Simulation summary

Calculations on a supported Mo_2 cluster on bare TiN(100) (lowest-energy structure found, unreacted with the surface) with RPBE (remark: the same calculation in r2SCAN+rVV10 missed its lab check) yield a −E_form per atom of the adsorbed cluster, relative to isolated adatoms (positive = stable) of 1.28 eV, an energy to remove one atom from the cluster as an isolated adatom of 2.56 eV, a formation energy per atom relative to the bulk metal of 2.68 eV and an average energy per atom needed to remove all atoms of the cluster from the surface to vacuum as free atoms of 2.97 eV.
Calculations on a 3-atom gold nucleus on clean WC(0001) (W-terminated) (lowest-energy structure found, unreacted with the surface) with RPBE (remark: the same calculation in r2SCAN+rVV10 missed its lab check) yield a −E_form per atom of the adsorbed cluster, relative to isolated adatoms (positive = stable) of -0.06 eV, an energy to remove one atom from the cluster as an isolated adatom of -0.05 eV, a formation energy per atom relative to the bulk metal of -0.52 eV and an average energy per atom needed to remove all atoms of the cluster from the surface to vacuum as free atoms of 2.98 eV.
With r2SCAN+rVV10, we obtain for a supported Cu_6 cluster on bare ZrN(100) (lowest-energy structure found, unreacted with the surface) (remark: this method missed its lab check) a −E_form per atom of the adsorbed cluster, relative to isolated adatoms (positive = stable) of 0.85 eV, an energy to remove one atom from the cluster as an isolated adatom of 1.19 eV, a formation energy per atom relative to the bulk metal of 0.81 eV, an average energy per atom needed to remove all atoms of the cluster from the surface to vacuum as free atoms of 3.33 eV, an energy cost of dividing into two surface-bound clusters with 4 and 2 atoms of 1.71 eV and an energy cost of dividing into two surface-bound clusters with 3 and 3 atoms of 2.19 eV.
Calculations on cluster of 5 Pt atoms on freestanding single-layer MoS2 with one S vacancy per 16 top-layer S sites (lowest-energy structure found, unreacted with the surface) with DFT-PBEsol (remark: the same calculation in r2SCAN+rVV10 missed its lab check; each separated part has a vacancy of its own) yield a −E_form per atom of the adsorbed cluster, relative to isolated adatoms (positive = stable) of -1.13 eV, an energy to remove one atom from the cluster as an isolated adatom of -1.53 eV and an energy cost of dividing into two surface-bound clusters with 3 and 2 atoms of -0.22 eV.